DFT (r2SCAN) gives interstitial N at the metastable form of the coincidence interface of tetragonal MoSi2(110) with O-terminated α-quartz SiO2(0001) (most favorable segregation site, 1 solute per 1.59 nm², supercell with 9:7 surface cells, rotation angle 19°, in-plane strains in SiO2 of 4.4% and 4%) (remark: an idealized interface, with no sites tried inside the SiO2; the partner has distorted; the clean interface may be only metastable; may not be fully relaxed; the host has moments that may be an artifact) a shortest N–Si interatomic distance involving the solute of 1.73 angstrom, a shortest N–Mo interatomic distance involving the solute of 2.33 angstrom, a Bader charge of solute N of -2.09 e and a volume of the Voronoi polyhedron around the N solute of 15.5 Å^3. DFT (r2SCAN) gives interstitial N at the coincidence interface of Si-terminated CoSi2(111) with N-terminated wurtzite AlN(000-1) (most favorable segregation site, 1 solute per 1.10 nm², supercell with 9:13 surface cells, rotation angle 13.9°, in-plane strains in AlN of 0.7% and 0.7%) (remark: an idealized interface, with no sites tried inside the AlN) a shortest N–Si interatomic distance involving the solute of 1.76 angstrom, a shortest N–Co interatomic distance involving the solute of 2.00 angstrom, a Bader charge of solute N of -1.99 e and a volume of the Voronoi polyhedron around the N solute of 10.3 Å^3.